Simulation summary

CH₂CH₂OH adsorbed on Mo(110) already carrying 1.7 C₆H₆ adsorbates per square nanometre, lateral cell area: 1.75 nm² by optB88-vdW//rev-vdW-DF2 (remark: the same calculation in rev-vdW-DF2 missed its lab check on clean surfaces; the clean surface was searched harder than the layer; the clean surface's cell may differ in width) -> change in adsorbate binding energy from the clean surface (positive = weakened, negative = strengthened) 0.18 eV